{"compound": "CaCo2N2", "space_group": "I4/mcm", "method": "PBEsol+DMFT", "largest persistent d-electron local moment in the paramagnet [μB]": 0.068, "largest instantaneous d-shell magnetic moment [μB]": 1.498, "quasiparticle mass enhancement": 1.345}